At the PET-OMat-S (machine-learned potential) level, a (010)-oriented surface of silicon dioxide (Cc, monoclinic) (t_film = 4.4 Å) shows a surface energy of 0.5 J/m2. Experimentally, SiO2 (amorphous) has a mean surface energy of 0.259 J/m² (296 K, surface in air, HF solution calorimetry). At the r2SCAN level, a (10-10)-oriented surface of Ga3InAl2Sb6 (P31m, trigonal) (t_film = 6.6 Å) shows a surface energy of 0.5 J/m2. According to revPBE, the (11-20) surface of MoSi3C4 (P3m1) (7.7 Å film) (remark: doubtful: it includes the strain energy of another functional's geometry) has a surface energy of 2.3 J/m2. According to r2SCAN, the (100) surface of Si2CGe (Pmn21) (8.4 Å film) (remark: doubtful: it includes the strain energy of another functional's geometry) has a surface energy of 0.7 J/m2. At the LDA+U level, a (010)-oriented surface of SnZnPAs (Cc, monoclinic) (t_film = 12.3 Å) (remark: doubtful: it includes the strain energy of another functional's geometry) shows a surface energy of 0.8 J/m2. According to MACE-MPA-0 (machine-learned potential), a (001)-oriented surface of CaC2-type barium dioxide (t_film = 16.9 Å) has a surface energy of 0.4 J/m2. At the r2SCAN level, a (001)-oriented surface of PdFeSi2 (P21, monoclinic) (t_film = 18.7 Å) (remark: doubtful: it includes the strain energy of another functional's geometry) shows a surface energy of 1.7 J/m2. According to revPBE, the (100) surface of ZrO2 (C2/m) (6.3 Å film) (remark: doubtful: it includes the strain energy of another functional's geometry) has a surface energy of 0.5 J/m2. Experimentally, ZrO2 (monoclinic, P21/c) has a mean surface energy of 2.9 J/m² (surface enthalpy, hydrated surface, averaged over facets, calorimetry on nanoparticles). At the PET-MAD-S 1.6 (machine-learned potential) level, a (0001)-oriented surface of Ti3S4 (P63/m, hexagonal) (t_film = 6.7 Å) shows a surface energy of 1.0 J/m2. At the PBEsol level, a (100)-oriented surface of MoGeSi (I4mm, tetragonal) (t_film = 8.2 Å) (remark: doubtful: it includes the strain energy of another functional's geometry) shows a surface energy of 2.5 J/m2. According to r2SCAN, a (100)-oriented surface of FeB-type hafnium monosilicide (t_film = 3.4 Å) has a surface energy of 2.6 J/m2. According to LDA, a (110)-oriented surface of ordered In0.25Al0.75 (Pmmm, orthorhombic) (t_film = 7.2 Å) (remark: doubtful: it includes the strain energy of another functional's geometry) has a surface energy of 0.7 J/m2. At the PBEsol level, a (100)-oriented surface of zinc(II) oxide (P42/mnm, tetragonal) (t_film = 5.5 Å) shows a surface energy of 0.6 J/m2. At the PBE level, the (110) surface of Co2FeAl (P4/mmm) (6.1 Å film) shows a surface energy of 2.2 J/m2. According to PET-OMat-S (machine-learned potential), the (100) surface of Cd2Hg2ZnS5 (Imm2) (8.1 Å film) has a surface energy of 0.3 J/m2. According to PET-OMat-S (machine-learned potential), the (11-20) surface of SrAl2Si2 (P-3m1) (4.2 Å film) has a surface energy of 0.7 J/m2. According to LDA, a (010)-oriented surface of AlIn2As2Sb (Imm2, orthorhombic) (t_film = 6.4 Å) has a surface energy of 0.7 J/m2. According to PBE, a (010)-oriented surface of NiPtGe2 (P21/m, monoclinic) (t_film = 7.2 Å) (remark: doubtful: it includes the strain energy of another functional's geometry) has a surface energy of 1.3 J/m2. According to RPBE, a (100)-oriented surface of gold (I4/mmm, tetragonal) (t_film = 11.9 Å) (remark: doubtful: it includes the strain energy of another functional's geometry) has a surface energy of 0.6 J/m2. In the lab, Au (Fm-3m) shows a mean surface energy of 1.35 J/m² (solid-vapor interface). At the PET-OMat-S (machine-learned potential) level, a (11-20)-oriented surface of ordered ZnS0.5Te0.5 (P3m1, trigonal) (t_film = 6.1 Å) shows a surface energy of 0.2 J/m2. According to SCAN, a (11-20)-oriented surface of ordered CdS0.5Se0.5 (P3m1, trigonal) (t_film = 8.4 Å) (remark: doubtful: it includes the strain energy of another functional's geometry) has a surface energy of 0.4 J/m2. According to PBE, a (11-20)-oriented surface of Al2InP3 (P3m1, trigonal) (t_film = 6.0 Å) has a surface energy of 0.8 J/m2. At the PBE level, the (110) surface of PtCuO2 (Pmna) (4.9 Å film) (remark: doubtful: it includes the strain energy of another functional's geometry) shows a surface energy of 1.1 J/m2. According to PBEsol, a (11-20)-oriented surface of AlGaInSb3 (P3m1, trigonal) (t_film = 8.9 Å) has a surface energy of 0.5 J/m2. At the PBEsol level, a (100)-oriented surface of Ir2TaZrSi2 (Pmn21, orthorhombic) (t_film = 7.7 Å) shows a surface energy of 2.9 J/m2. According to PBE, a (001)-oriented surface of nickel monohydride (Fm-3m, cubic) (t_film = 7.4 Å) has a surface energy of 1.2 J/m2. According to PET-OMat-S (machine-learned potential), a (110)-oriented surface of SnNiCuAg (F-43m, cubic) (t_film = 4.4 Å) has a surface energy of 0.8 J/m2. According to PBE, a (110)-oriented surface of iridium dioxide (P42/mnm, tetragonal) (t_film = 9.6 Å) has a surface energy of 1.5 J/m2. At the MACE-MPA-0 (machine-learned potential) level, the (10-10) surface of WN (P63mc) (5.0 Å film) shows a surface energy of 1.6 J/m2. According to r2SCAN, a (001)-oriented surface of Cr2MoGe6 (C222, orthorhombic) (t_film = 6.7 Å) (remark: doubtful) has a surface energy of 1.4 J/m2. According to EAM (force field), a (100)-oriented surface of Ni2Fe3 (C2/m, monoclinic) (t_film = 11.6 Å) has a surface energy of 1.9 J/m2. At the SevenNet-l3i5 (machine-learned potential) level, a (001)-oriented surface of rock-salt barium monoxide (t_film = 11.0 Å) shows a surface energy of 0.3 J/m2.